Calculations on the CuTaO3 (110) surface (C2/m, monoclinic) with r2SCAN+U yield an ionization energy of 5.53 eV.